Computed values

Formula; Symmetry; Case; Theory; Remark; Result; experimental value
rutile-type ZrO2; -; -; r2SCAN+rVV10; -; incompressibility 217 GPa; ZrO2 (phase not stated): bulk modulus = 212 GPa
AgCuF3; P-1; -; r2SCAN+DMFT at 600 K; -; magnetic-ion share of the DMFT DOS at the gap edge where that share is smaller (0 if gapless or if a wide band sets the gap) 0.00 %; -
Fe3Pt; Fm-3m; -; r2SCAN; -; total magnetic moment per atom 2.35 μ_B/atom; Fe3Pt (Cu3Au type, Pm-3m): saturation moment per atom = 2.24 μB (0 K, ordered state)
Ir4O; Pm-3m; -; r2SCAN; -; ΔEf 0.95 eV atom⁻¹; -
Mn3CoRu4; P-3m1; -; r2SCAN; -; incompressibility 196 GPa; -
TaCo4Ge4; P21; -; r2SCAN; -; ΔEf -0.14 eV atom⁻¹; -
MgOs2O6; P42/mnm; start: r²SCAN; DFT (r2SCAN); -; band gap of the r2SCAN starting point for G0W0 0.42 eV; -
Cu2Mn3GaO8; P43212; -; r2SCAN+rVV10; -; "rigidity modulus 64 GPa; E 171 GPa"; -
Cs2Ag2HgAs2; C2/m; -; r2SCAN; -; ΔEf -0.38 eV atom⁻¹; -
CrNb8VO7; P4/mmm; -; r2SCAN; the magnetic order is undecided; "maximum magnetic moment on an individual atom 1.14 μ_B; saturation magnetization 0.08 T; absolute value of the spin polarization at EF 25 %; energy of the lowest non-ferromagnetic order relative to the ferromagnetic state 9 meV per magnetic atom"; -
Ta12W12Os5Au3; Im-3; (321)-oriented surface; r2SCAN; -; γ_surf 3.13 J/m2; -
NaMnCrO4; Imma; -; r2SCAN+U; -; cell volume per atom 10.9 A^3/atom; -